Calculated properties

Formula; System; Theory; Remark; Result
the reaction MoH2Cp2* → MoH2(Cp)* + (Cp)* on Mo(110) precovered with 1.7 (Cp) per nm²; 1.75 nm² cell; optB88-vdW//rev-vdW-DF2; "the same calculation in rev-vdW-DF2 missed its lab check on clean surfaces' barriers; an adsorbate's ring lies on the surface, and has nearly left its metal"; intrinsic activation energy of the surface step, from the adsorbed reactant 0.27 eV
the reaction AlI* → Al* + I* on Al/Rh-terminated RhAl(110) precovered with 8.9 O per nm²; 1.01 nm² cell; optB88-vdW//rev-vdW-DF2; "the same calculation in rev-vdW-DF2 missed its lab check on clean surfaces' barriers; the surface itself rearranges; may include a further rebuilding of the surface"; "intrinsic activation energy of the surface step, from the adsorbed reactant 0.86 eV; reverse barrier height, Eb,rev, from products at infinite separation on the surface 0.71 eV; difference in gas-referenced transition-state energy between the covered and clean surfaces (covered − clean) -0.68 eV"
reaction Ir(MeCp)(cod)* → Ir(cyclo[C(CH2)CHCHCHCH])(cod)* + H* on Ir(111) precovered with 5.6 NH per nm²; 1.61 nm² cell, cod: 1,5-cyclooctadiene; rev-vdW-DF2; "this method missed its lab check on clean surfaces' barriers; the layer has a lower arrangement that the search missed; the barrier may be too high, as the path starts above the reactants' lowest state; the search may have missed a lower arrangement of the layer"; intrinsic activation energy of the surface step, from the adsorbed reactant 1.26 eV
the reaction Al(CH3)Cl2* → AlCl2* + CH3* on Rh(100); -; r2SCAN+rVV10//rev-vdW-DF2; "the same calculation in rev-vdW-DF2 missed its lab check; the saddle is mainly another motion than the bond's breaking"; "intrinsic activation energy of the surface step, from the adsorbed reactant 0.01 eV; saddle-point energy with respect to the gaseous reactant -2.73 eV"